Calculations on rhombohedral cesium germanium tribromide (#160) (temperature: 800) with PET-MAD corrected by r²SCAN, by heating in classical dynamics yield a transition temperature Ttr for the first symmetry change of the mean structure (MD, DFT-corrected interatomic potential) of 625 K.